Compound	Symmetry	Functional	Remark	Energy relative to the P63mc structure [meV/atom]
zinc-blende ZnS	F-43m	Stillinger-Weber (force field)	-	0.00
SiC	P63/mmc	AM05	doubtful: it includes the strain energy of another functional's geometry	674.3
B1-molybdenum mononitride	Fm3̄m	PET-OMAD-S (machine-learned potential)	-	402.8